{"compound": "rhombohedral Sr2Pb(AsO4)2", "space_group": "R-3m", "method": "DFT-r2SCAN", "average volume per atom [Å3/atom]": 14.0}
{"compound": "monoclinic Mn2Fe3", "space_group": "C2/c", "method": "DFT-r2SCAN", "average volume per atom [Å3/atom]": 13.3}